Simulation summary

With LAK, we obtain for KBiHf2S6 (space group P4/mmm) a hole effective mass (harmonic mean over directions) of 0.694 m0.
Calculations on the lead tin zirconium oxide Pb2SnZr3O9 (space group P-3m1, No. 164) with PBE yield a hole effective mass (harmonic mean over directions) of 0.503 m0.
With PBE, we obtain for the magnesium gallium oxide Mg4Ga2O7 (space group P6_3/mmc, No. 194) a hole effective mass (harmonic mean over directions) of 2.578 m0.
Calculations on HfSn2S5Se (space group P3m1, No. 156) with optB88-vdW yield a hole effective mass (harmonic mean over directions) of 0.544 m0.
Calculations on β-zirconium chloronitride (-4.5% biaxial strain in the (0001) plane) with r2SCAN yield a hole effective mass (harmonic mean over directions) of 0.779 m0.
With PBE, we obtain for the gallium aluminum phosphide GaAlP2 (space group P-4m2, No. 115) (-0.5% biaxial strain in the (001) plane) a hole effective mass (harmonic mean over directions) of 0.271 m0, an energy relative to the unstrained structure of 0.489 meV atom⁻¹ and a direction-averaged in-plane stress σip (positive for tension) of -0.676 GPa.
Calculations on Nb2O5 (space group P21/m) (+2.4% uniaxial strain along [100], other dimensions held) with optB88-vdW (remark: doubtful) yield a hole effective mass (harmonic mean over directions) of 2.393 m0.
With r²SCAN+rVV10, we obtain for tetragonal tungstia (space group P4/nmm, No. 129) (+2.25% uniaxial strain along [001], other dimensions held) (remark: doubtful) a hole effective mass (harmonic mean over directions) of 1.646 m0.
Calculations on InAl2F9 (space group P4/mmm) (at 6 GPa) with PBEsol yield a hole effective mass (harmonic mean over directions) of 2.698 m0.
With LDA, we obtain for GeSc2TiO6 (space group R3, No. 146) (-1% biaxial strain in the (0001) plane) (remark: doubtful) a hole effective mass (harmonic mean over directions) of 4.727 m0.
Calculations on In2GaBAs4 (space group I-4) with PBEsol yield a hole effective mass (harmonic mean over directions) of 0.082 m0.
Calculations on Al2AsP (space group P2_1/m, No. 11) (on the lattice of Ga2AsP) with PBE yield a hole effective mass (harmonic mean over directions) of 0.262 m0.